Simulation summary

According to rev-vdW-DF2, NaSnF3 (sodium tin trifluoride) (R3c) has a mass density of 3.90 g/cm^3 and a decomposition energy ΔE_d (compound minus competing phases) of 16 meV/atom.